DFT results

Compound, System, Functional, Remark, Shift of the absorption onset to higher energy on filling the rigid bands of the undoped host with as many electrons [eV], "m*_opt (undoped host, rigid bands, same electron concentration) [m_0]", "ħω_p (unscreened, undoped host in the RBA, equal electron density) [eV]"
ZnO (P63mc) with In on 2.78% of the Zn sites (1.2×10²¹ cm⁻³), "periodic array of neutral dopants, at the undoped r2SCAN lattice, no spin-orbit coupling", r²SCAN, the same calculation in HSE06 missed its lab check, 1.353, 0.470, 1.86